Task: estimate the r2SCAN+rVV10 result for La₂Mg₅Ag₃ (space group Cmc2₁).
Answer: bulk modulus 49 GPa

Q: What does DFT (r2SCAN) give for Ti2CSb (space group P63/mmc)?
A: The bulk modulus is 146 GPa.